* Y2MgGeO6 in Pmc21: r2SCAN density 4.92 g/cm³, energy above competing phases 58 meV/atom, cohesive energy 6.17 eV/atom
* NaSi2BO6 in I-4: r2SCAN density 2.63 g/cm³, energy above competing phases 58 meV/atom, cohesive energy 6.12 eV/atom
* Cr2F7 in Imma: r²SCAN+U density 3.27 g/cm³, energy above competing phases 24 meV/atom
* CrSiO3 in Pnma: r²SCAN+U density 3.87 g/cm³, energy above competing phases 111 meV/atom
* BeB2O4 in P2/c: r²SCAN+rVV10 density 2.12 g/cm³, cohesive energy 6.65 eV/atom
* tistarite (Ti2O3): r2SCAN density 4.63 g/cm³, energy above competing phases -22 meV/atom, cohesive energy 6.74 eV/atom, states at Fermi level 0.22 per eV per atom; vs lab value: density 4.49 g/cm³ (corundum), cohesive energy 6.641 eV per atom (heats of formation)
* Li2UMo2O10 in P-1: r2SCAN density 4.40 g/cm³, energy above competing phases -2 meV/atom, cohesive energy 5.73 eV/atom
* Fe3SbAs2O12 in P2/c: r²SCAN+U density 5.77 g/cm³, energy above competing phases 29 meV/atom
* Rb2Co2O5 in R-3m: r²SCAN+U density 3.97 g/cm³, energy above competing phases 130 meV/atom
* MnPdAu in P4/nmm: r2SCAN density 12.44 g/cm³, cohesive energy 3.93 eV/atom, states at Fermi level 0.302 per eV per atom
* LiTaOF4 in C2: r²SCAN+rVV10 density 5.21 g/cm³, cohesive energy 5.73 eV/atom
* Ca4Fe2Al2O11 in C2: r2SCAN density 3.97 g/cm³, cohesive energy 5.65 eV/atom